Computed values

Within LC-ωPBE-D3(BJ)/SMD//B3LYP-D4 with no outer waters, the aqueous conversion of [Zr(C2H4NO2)2(OH)3]⁻ (pentagonal bipyramidal, singlet, ligand bound by 2 amine N and 2 carboxyl O) to [Zr(C2H4NO2)2(OH)3(H2O)]⁻ (dodecahedral, singlet, ligand bound by 2 amine N and 2 carboxyl O) (balanced by liquid water; ligand, in any protonation state: glycinate) (remark: not checked against measurements) is found to have a standard Gibbs energy difference (products − reactants) at 25 °C of 35.6 kJ/mol.
an extra H atom in amorphous Ti42C17N41 (in one cell, at the most stable site, with nearby atoms C 1.10, C 2.15, Ti 2.34 Å away) was studied in DFT (r2SCAN) (remark: a learned potential made the glass), where its H net atomic charge (Bader partitioning) equals 0.04 e, its estimated partial volume per H atom equals -0.6 Å³ and its largest single-atom displacement in the host matrix (species: C) equals 0.30 Å.
dissociation of adsorbed CH2CHCH2 into CH2CCH2* and H* on Ni-terminated δ-Ni2Si(100) (lattice parameters b < a < c) bearing 1.9 Cl atoms per nm² (supercell area of 1.05 nm²) was studied in harmonic transition-state theory on rev-vdW-DF2 (remark: this method missed its lab check on clean surfaces' barriers; the layer rearranges into a higher form than its reference, and a lower one may exist), where its common logarithm of the rate constant of the back reaction in s⁻¹ per site, at 300 °C and unit coverages equals 10.8.
The band of the Ga-O stretch of O bonded to Ga and Si (one mode per cell) at the reacting site after the step O-SiH2(NHtBu)* + H2O → O-SiH2(OH)* + tBuNH2 (earlier: SiH2(NHtBu)2 binds at O-H and loses NHtBu as tBuNH2) on amorphous InGaZnO4 with 6.9 OH per nm² (1.2 nm² cell) was studied in DFT-PBEsol (remark: one small patch, and a learned potential made the glass; the product may have lower forms), where its mean internuclear distance r of the bonds taking part in the stretch equals 1.803 Å.
Within PBEsol ΔSCF on r2SCAN+rVV10 geometries, a surface Si atom (bonded to Si and Ge, and to O of the adsorbate; 0.7 Å below the adsorbate-free surface's top heavy atom) beside adsorbed atomic O on bare Si0.5Ge0.5(100) in the p(2×2) buckled-dimer reconstruction (coverage 0.82 × 10¹⁴ cm⁻²) (remark: one random arrangement of the alloy; a bond of the surface opens; less sure, as electrons probably drifted into a level that the hole pulls down) is found to have a Si 2p3/2 binding energy (referenced to the vacuum level of the adsorbate-free surface, calibrated to one measured line) of 105.27 eV and a Si 2p3/2 binding energy shift relative to the substrate peak of 0.98 eV.
The etch step (*N)SiF3 + HF(g) + NH3(g) → *NH + NH3(g) + SiF4(g) (HF breaking the last Si-N back bond, with NH3 as the proton's relay; once the site has reacted with 2 HF) on Si3N4 (amorphous, surface NH2: 4.3 nm⁻², surface NH: 4.3 nm⁻²) (reaction site: Si, initial bonds to F: 1.57, 1.58 and 1.59 Å, to N: 1.68 Å, bond broken: 1.68 Å, cell area: 1.16 nm²) was studied in HSE06-D3(BJ)//r2SCAN+rVV10 (remark: one patch of a glass that a learned potential made; one site of one small amorphous model; the reference surface relaxed to a lower form; the surface is metastable, as it has a lower form), where its calculated HOMO–LUMO gap of the thin slab before the step, including surface states equals 4.88 eV, its slab valence band maximum (VBM) including surface states, relative to vacuum, before reaction equals -5.74 eV and its slab LUMO energy vs. vacuum before the reaction step equals -0.86 eV.
Within optB88-vdW//rev-vdW-DF2, atomic Cl adsorbed on PtSi(011) (indexed with b < a < c, Si termination) pre-dosed to 6.3 Cl per nm² (supercell area of 1.58 nm²) (remark: the same calculation in rev-vdW-DF2 missed its lab check on clean surfaces; the layer rearranges into a higher form than its reference, and a lower one may exist) is found to have an adsorption energy E_ads (negative = bound) of -2.50 eV and a weakening of adsorption relative to the clean surface (positive if weaker) of 1.28 eV.
An O atom (bonded to 2 Al at 1.69 to 1.71 Å with an angle of 121°; 3.2 Å from the defect's centre; 2.4 Å into the amorphous Al2O3 from the interface) at a Si dangling bond (backed by two Si and one O) (charge 0; spin moment 1 μB; 0.6 Å into the Si from the interface) in a stack of Al2O3 layer on the (001) surface of silicon was studied in r2SCAN ΔSCF on HSE06 geometries (remark: atoms' shifts narrowly missed their lab check; one small model of the interface; the mean of any spin-split line), where its O 1s core-electron binding energy shift (ΔCEBE), zeroed at the interior average of the amorphous Al2O3 film without the defect equals -1.25 eV.
a 3-atom Ti cluster on Si(111), with one H on each top Si atom (lowest form found, including any reaction with the surface) was studied in DFT-PBEsol (remark: the same calculation in r2SCAN+rVV10 missed its lab check; it reacts with the surface, and a lower structure may well be missing), where its per-atom dissociation energy of the supported cluster into isolated adatoms equals 0.92 eV.
Within hybrid DFT (HSE06), substitutional Os on the Ti site in tetragonal strontium titanate (space group No. 140) (charge +3, spin 1/2, about C1 symmetry, nucleus: O with 2 Ti at 1.89 to 2.02 Å and 4 Sr at 2.74 to 2.78 Å, 4.35 Å from the atom with the most spin) (remark: some of the distortion may be the host's own) is found to have an oxygen-17 hyperfine interaction tensor eigenvalue closest to zero of 0.05 MHz, an intermediate-magnitude principal value of the ¹⁷O hyperfine tensor of 0.05 MHz, an oxygen-17 hyperfine interaction tensor eigenvalue farthest from zero of -3.64 MHz and a core contribution to the ¹⁷O Fermi contact term of 0.96 MHz.
P on O's site in monoclinic HfO2 (space group P21/c) (on the 4e site with 3 Hf + 1 O neighbours at a mean 2.19 Å) was studied in DD-RSH-CAM (remark: this method missed its lab check), where its (-1/-3) thermodynamic transition level above the valence band edge equals 6.50 eV and its (-1/-3) thermodynamic transition level below the conduction band edge equals 0.34 eV.
Within DD-PBE0 on HSE06 geometries, interstitial Ru in α-alumina (charge 0, spin 1, about S6 symmetry, nucleus: Al with 6 O at 1.85 to 2.01 Å, 2.81 Å from the atom with the most spin, mean of 6 alike) (remark: the ground state is unsure) is found to have a quadrupole coupling constant C_Q(²⁷Al) of -1.96 MHz and a Voronoi atomic spin population ρ of -0.003 electrons.
Within DFT-PBEsol, Mn diffusion along the coincidence interface of Ru(0001) with β-Si3N4(0001) (matched at 25:3 surface cells, rotated by 30°, Si3N4 strained by 2.6% and 2.6%) (remark: the same calculation in r2SCAN missed its lab check; an idealized interface) is found to have an energy of substitutional Mn above the most favourable Mn configuration there of 0.00 eV, a ΔE(Mn_Ru–V_Ru) vs. the lowest-energy Mn configuration there of 1.04 eV and an energy of the Mn interstitial/interstitialcy relative to the lowest-energy Mn configuration there of 0.77 eV.
Within DFT (r2SCAN), an O atom (neighbours Zn at 1.89 Å (which has 4 O), Ga at 1.90 Å (5 O), Zn at 1.94 Å (4 O); 3.5 Å from the defect) at an O vacancy (charge 0; the missing O was bonded to 1 Ga and 3 Zn; nearest metals Zn at 1.6 Å, Ga at 1.6 Å, Zn at 2.4 Å, Zn at 2.4 Å and Ga at 3.2 Å) in amorphous Ga-Zn mixed oxide with a molar Ga-to-Zn ratio of 1:5 (remark: such values missed their lab check; a learned potential made the glass) is found to have a C_Q(¹⁷O) of 3.71 MHz and an asymmetry parameter η of the electric field gradient tensor of 0.37.
Within RPBE//rev-vdW-DF2, the reaction Hf(CH3O)(MeCp)2(CH3)* + H* → Hf(MeCp)2(CH3)* + CH3OH* on Si-terminated HfSi(210) (axes b < c < a) (remark: this method puts whole depositions too far uphill) is found to have a reaction energy with each species adsorbed separately of 0.64 eV.
Within r2SCAN+rVV10, SiMe4 adsorbed on hydroxylated β-Ga2O3(010), with 5.8 terminal OH and 5.8 bridging OH per nm² (molecularly adsorbed at 0.73 per nm²) is found to have a distortion energy of the surface on adsorption of 0.01 eV, a molecular deformation energy on adsorption of 0.03 eV, an adsorbate-surface interaction energy E_int at the adsorbed geometry of -0.56 eV and a non-local dispersion part of the adsorption energy of -0.35 eV.
Within ωB97M-V//ωB97X-D3(BJ), the gas-phase ligand exchange Pt(CH2CHCH2)2 + SiCl(CH3)3 → Pt(CH2CHCH2)Cl + Si(CH2CHCH2)(CH3)3 (remark: not checked against measurements) is found to have a ΔH_rxn at 298 K of 90.4 kJ/mol, a reaction Gibbs energy Δ_rG at 100 °C and 1 bar of 75.6 kJ/mol, a reaction Gibbs energy Δ_rG at 200 °C and 1 bar of 72.7 kJ/mol, a reaction Gibbs energy Δ_rG at 300 °C and 1 bar of 70.0 kJ/mol and a reaction Gibbs energy Δ_rG at 400 °C and 1 bar of 67.5 kJ/mol.
Within PBEsol (partly with r2SCAN force constants) + T-matrix and Boltzmann transport, substitutional Pd on the Si site in 4H-silicon carbide (polytype 4H, site Si_h, q = +2, N_def = 1E20 cm^-3, carrier scattering excluded, direction-averaged) (remark: the same calculation in r2SCAN missed its lab check on dopants that give free carriers; the defect's scattering is probably a little low; from a small supercell, whose images affect the defect strongly) is found to have a κ_lat(200 K) of 229 W/mK, a κ_lat(400 K) of 117 W/mK and a κ_lat(600 K) of 82.2 W/mK.
An O atom (bonded to 4 In; 3.19 Å from the defect) at an O vacancy holding one H (charge +1; as H on metal; the missing O was bonded to 2 In, 1 Ga and 1 Zn; nearest metals Ga at 1.9 Å, In at 2.3 Å, Zn at 2.5 Å, In at 2.7 Å and In at 3.9 Å) in amorphous In-Ga-Zn-O (In:Ga:Zn = 4:1:1) was studied in LAK on r2SCAN geometries (remark: such values missed their lab check; a learned potential made the glass), where its C_Q(¹⁷O) equals 1.84 MHz.
GaAlAs2 (P-4m2) doped with carbon to 3.4×10²⁰ cm⁻³ (1.56% of the arsenic sites) (ordered-alloy model without spin-orbit coupling, periodic arrangement of neutral dopant atoms, undoped bulk r2SCAN cell dimensions) was studied in TASK on r2SCAN geometries (remark: not checked against measurements), where its depth of the Fermi level below the VBM equals 0.120 eV and its E_CBM − E_F equals 2.089 eV.
Within HSE06-D3(BJ)//r2SCAN+rVV10, the etch reaction CuBr(s) + TMEDA(g) → CuBr(TMEDA)(g) (TMEDA = tetramethylethylenediamine) of CuBr(s) (space group F-43m) (remark: only r2SCAN+rVV10 has a lab check's verdict) is found to have a net reaction energy per atom removed of 0.59 eV.
Within r2SCAN+rVV10, the etch step HF(g) → F (on 2 Ni) + H (on 2 Ni) (HF breaking its H-F bond) on Ni(100) at zero adsorbate coverage (0.96 nm² supercell) is found to have an interatomic F-H distance in the activated complex (bond cleaved by the reaction) of 1.16 Å and a lower bound on the imaginary-mode wavenumber of the transition state of 876 1/cm.
Within CCSD(T)//ωB97X-D3(BJ), the gas-phase dissociative electron attachment e⁻ + Mg(EtCp)(OH) → Mg(OH)⁻ + EtCp (remark: not checked against measurements) is found to have a minimum energy thermochemically required for the reaction at 0 K of 2.36 eV.
An In atom (bonded to 5 O at 2.06 to 2.20 Å) in glassy In2O3 (melt-quench model no. 6, without defects) was studied in HSE06 on r2SCAN geometries (remark: such values missed their lab check, which had only other elements; a learned potential made the glass), where its ¹¹⁵In NMR quadrupolar coupling parameter C_Q equals 200 MHz.